{"compound": "Ca3Ir4Ge4", "space_group": "Immm", "method": "r2SCAN", "Drude plasma frequency [eV]": 3.54, "root mean square (RMS) electron velocity on the Fermi surface [×10⁵ m/s]": 4.89, "ρλ [×10⁻¹⁶ Ω m²]": 20.5, "minimum plasma frequency [eV]": 2.13, "maximum Drude plasma frequency [eV]": 4.79, "resistivity–mean free path product along the best axis [×10⁻¹⁶ Ω m²]": 13.1}